formula	symmetry	theory	G0W0 electron lifetime at 2 eV [fs]	inelastic mean free path of electrons at 2 eV from one-shot GW [nm]	inelastic mean free path of electrons at 5 eV from one-shot GW [nm]	quasihole lifetime at 2 eV from one-shot GW [fs]	inelastic mean free path (IMFP) of 2 eV holes from G₀W₀ [nm]
SrAl2H2	P-3m1	G₀W₀@r2SCAN	10.8	7.1	1.62	7.2	4.4
In3Se2S2	C2/m	G₀W₀@r2SCAN	4.7	2.2	1.26	14.3	4.7